First-principles data

We ran PBEsol on Ga$_6$LaPd (#123) and found that its V/N is 18.6 Å3/atom.
We ran Stillinger-Weber (force field) on Cd$_4$S$_2$SeTe (#160) and found that its V/N is 27.6 Å3/atom.
When MgIn$_2$Te$_4$ (magnesium indium telluride) (#121) is calculated with PBEsol, the V/N is 34.3 Å3/atom.
We ran PBEsol on CrNb2CN2 (Immm) (-1.5% biaxial strain in the (010) plane) and found that its V/N is 9.8 Å3/atom.
When AgBiMg (#186) is calculated with mBEEF, the V/N is 24.2 Å3/atom.
When Co4P4SeS3 (R3) (-1.2% biaxial strain in the (10-10) plane) is calculated with PBEsol, the V/N is 12.8 Å3/atom.
When AlAsGa$_2$S$_3$ (#8) is calculated with MS2, the V/N is 22.7 Å3/atom.
We ran MACE-MPA-0 (machine-learned potential) on Ti2CuGe (P4/mmm) and found that its V/N is 14.7 Å3/atom.
We ran MACE-MPA-0 (machine-learned potential) on SnZnS2 (R-3m) and found that its V/N is 20.6 Å3/atom.
We ran SCAN+rVV10 on wurtzite beryllium telluride ((0001) biaxial strain, ε = -1.2%) and found that its V/N is 21.9 Å3/atom.
When As$_3$CdCsZn$_3$ (#25) is calculated with PBEsol, the V/N is 23.7 Å3/atom.
When AuNi$_2$Sn$_2$ (#156) (pressurized to 12 GPa) is calculated with r2SCAN, the V/N is 15.7 Å3/atom.
We ran SOGGA11 on AsB$_2$P (#115) (pressurized to 8 GPa) and found that its V/N is 11.9 Å3/atom.
When Bi$_2$OS$_2$ (#129) is calculated with optB88-vdW, the V/N is 22.3 Å3/atom.
We ran r²SCAN+rVV10 on Al$_3$GaN$_3$P (#156) and found that its V/N is 13.3 Å3/atom.
We ran rVV10 on SSe$_5$TiZr$_2$ (#8) (pressurized to 1 GPa) and found that its V/N is 23.8 Å3/atom.